{"formula": "Zn2Hg2SeTe3(11-20) surface", "sg": "P3m1", "case": "thickness t = 10.9 Å", "xc": "HSEsol", "computed band gap [eV]": 1.5}
{"formula": "Mn2Ga2Sn intermetallic", "case": "film with its surfaces parallel to the (0001) planes, film thickness ~15 Å, plane indexed on the ordered lattice, Cd replacing the outermost Ga atoms", "xc": "vdW-DF2", "computed band gap [eV]": 0.0}
{"formula": "Rb2PdF6", "sg": "Fm-3m", "case": "(111) surface, 14.8 Å film", "xc": "rev-vdW-DF2", "computed band gap [eV]": 2.5}
{"formula": "Pd3Ti3Ge2Si(10-10) surface", "sg": "P-62m", "case": "thickness t = 17.0 Å", "xc": "HSE06", "computed band gap [eV]": 0.0}
{"formula": "Mn3Ga2Al2 intermetallic", "sg": "C2/m", "xc": "HISS", "computed band gap [eV]": 0.0}
{"formula": "magnesium tungsten nitride (Mg3WN4)", "sg": "C2/m", "xc": "HSE06", "computed band gap [eV]": 3.0}
{"formula": "Sr2FeO3", "sg": "Immm", "xc": "HISS", "computed band gap [eV]": 2.2}
{"formula": "SrAg2GaSn intermetallic", "sg": "Imm2", "xc": "HSE06", "computed band gap [eV]": 0.0}
{"formula": "Mg2Hg3S4Se", "sg": "Imm2", "xc": "r2SCAN", "computed band gap [eV]": 0.0}
{"formula": "OsOCl2", "sg": "Immm", "xc": "TM", "computed band gap [eV]": 0.0}
{"formula": "YCo2Zn", "sg": "R3m", "case": "(11-20) surface, 4.0 Å film", "xc": "HSE06", "computed band gap [eV]": 0.0}
{"formula": "GaBaSbF(100) surface", "sg": "P4/nmm", "case": "thickness t = 9.6 Å", "xc": "HSE06", "computed band gap [eV]": 0.6}
{"formula": "vanadium tin sulfide (VSnS4)", "sg": "P2/c", "case": "2D form, layer count 1", "xc": "HSE06+D3(BJ)", "computed band gap [eV]": 1.2}
{"formula": "Ca4ZnAl intermetallic", "sg": "P4/mmm", "xc": "HSE06", "computed band gap [eV]": 0.0}
{"formula": "Hf2CSi(11-20) surface", "sg": "P63/mmc", "case": "thickness t = 8.1 Å", "xc": "HISS", "computed band gap [eV]": 0.0}
{"formula": "Rh3In4", "sg": "R-3m", "case": "(0001) surface, 14.5 Å film", "xc": "HSE12s", "computed band gap [eV]": 0.0}
{"formula": "dizinc stannate (Zn2SnO4)", "sg": "Cmmm", "case": "(110) facet, thickness t = 14.4 Å", "xc": "HSE06", "computed band gap [eV]": 2.9}
{"formula": "cadmium mercury sulfide (Cd4HgS5)", "sg": "Imm2", "case": "(010) facet, thickness t = 10.3 Å", "xc": "WC", "computed band gap [eV]": 1.4}
{"formula": "PbClBr", "sg": "Pnma", "xc": "GW (G₀W₀@PBEsol)", "computed band gap [eV]": 4.3}
{"formula": "SnSi5C2", "sg": "Pmm2", "xc": "HSE06", "computed band gap [eV]": 0.0}
{"formula": "sodium lutetium selenide (NaLuSe2)", "sg": "R-3m", "xc": "LDA", "computed band gap [eV]": 1.7}
{"formula": "Mg4AuZn3 intermetallic", "sg": "R-3m", "case": "(10-10) facet, thickness t = 5.3 Å", "xc": "LDA", "computed band gap [eV]": 0.0}
{"formula": "Pd5Pt7Al4", "sg": "Amm2", "xc": "PBEsol", "computed band gap [eV]": 0.0}
{"formula": "HgZn3S3Se", "sg": "Amm2", "xc": "B1WC", "computed band gap [eV]": 1.9}
{"formula": "Ti2ZnAl", "sg": "P4/mmm", "xc": "HSE06", "computed band gap [eV]": 0.0}
{"formula": "TiMg2SiN4", "sg": "Pmn21", "xc": "DD-RSH-CAM", "computed band gap [eV]": 4.8}
{"formula": "LaAuAs", "sg": "P63/mmc", "case": "(11-20) surface, 8.8 Å film", "xc": "HSE06", "computed band gap [eV]": 0.0}
{"formula": "AuAl8 intermetallic", "sg": "I4/mmm", "case": "(001) facet, thickness t = 4.0 Å", "xc": "PBEsol", "computed band gap [eV]": 0.0}
{"formula": "MoPt4 intermetallic", "sg": "I4/m", "case": "(100) facet, thickness t = 6.2 Å", "xc": "r2SCAN", "computed band gap [eV]": 0.0}
{"formula": "potassium palladium sulfide (K2PdS2)", "sg": "Immm", "case": "(100) facet, thickness t = 7.2 Å", "xc": "LDA", "computed band gap [eV]": 0.6}
{"formula": "Rh7In3 intermetallic", "sg": "C2/m", "case": "(100) facet, thickness t = 13.7 Å", "xc": "r2SCAN", "computed band gap [eV]": 0.0}
{"formula": "cesium platinum oxide (Cs4PtO4)", "case": "film with its surfaces parallel to the (010) planes, film thickness ~13 Å, plane indexed on the ordered lattice, S replacing the outermost O atoms", "xc": "r2SCAN", "remark": "doubtful: so small a gap may close between the k-points", "computed band gap [eV]": 0.0}